Simulation summary

Calculations on Ta4Sn (C2/m) with r2SCAN meta-GGA yield a shear modulus of 55 GPa and a Young's modulus of 149 GPa.
Calculations on YTiSbO6 (Pna21) with r2SCAN meta-GGA yield a density of 5.57 g/cm³, an energy above competing phases of -16 meV/atom and a cohesive energy of 6.01 eV/atom.
Calculations on HfGeO4 (I41/a) with G0W0 from r2SCAN, before the exciton yield a computed band gap by G0W0, before the exciton of 6.91 eV.
Calculations on ZrVAl (Amm2) with r2SCAN meta-GGA yield a density of 5.31 g/cm³, an energy above competing phases of 61 meV/atom, a cohesive energy of 4.98 eV/atom and a states at Fermi level of 0.73 per eV per atom.
With r2SCAN+U with independent particles and r2SCAN+U's gap, at 589 nm, we obtain for Ca12Fe8Zr7TiSi4O48 (P-1) (gap: own, wavelength: 589, thickness: 500) a refractive index at 589 nm, if that lies below the direct gap of 2.09 and a birefringence at 589 nm, if that lies below the direct gap of 0.023.
Calculations on Zn4TeSe2S (I-42m) with HSE06 hybrid DFT yield a computed band gap of 2.33 eV.
Calculations on a (10-14) slab of HfNbC2 (R-3m) with r2SCAN meta-GGA (remark: on (10−14), N next to Hf, H to C and Hf) yield a barrier to splitting adsorbed NH3 in r2SCAN of 0.95 eV, a barrier to splitting gaseous NH3 in r2SCAN of 0.04 eV and a transition-state energy for splitting NH3 in r2SCAN of 0.037 eV.
Calculations on Si24Se47S (P1) with HSE06 hybrid DFT yield a computed band gap of 2.44 eV.
Calculations on YZr4N5 (C2/m) with r2SCAN meta-GGA yield a bulk modulus of 241 GPa.
Calculations on PbGaO(BO3) (Pnma) with r2SCAN meta-GGA yield an energy of a vacancy of O in a face of 4.11 eV.
Calculations on the point defect V_Te (q = 0) in Ba8Bi5Te (I-4) with r2SCAN+rVV10 yield a change of the net moment by a vacancy of 0.00 μB.
Calculations on the point defect Ca_Ga in Ga7Te10 (R32) with the study of a defect in HSE06 (with r2SCAN+rVV10's lattice and size correction) yield a defect's donor level by HSE06, below the conduction-band bottom of 1.16 eV, a defect's acceptor level by HSE06, above the valence-band top of 0.68 eV and a defect's deepest level by HSE06, from the nearer band edge of 0.68 eV.
With HSE06 hybrid DFT, we obtain for CdGeTeO6 (P312) a computed band gap of 3.80 eV.
With r2SCANh, we obtain for Y7ScTa24N48 (Cm) a formation energy of -1.39 eV per atom.
Calculations on a (130) slab of Hf3Ge (P42/n) with r2SCAN+rVV10 yield a surface energy of 2.23 J/m².
With the study of adsorption in HSE06+D4 (starting from r2SCAN's structures), we obtain for a (001) slab of Cu9Ag (Pmmm) an adsorption energy of H by HSE06+D4 of -0.24 eV, an adsorption energy of S by HSE06+D4 of -2.06 eV and an adsorption energy of H less that of S by HSE06+D4 of 1.82 eV.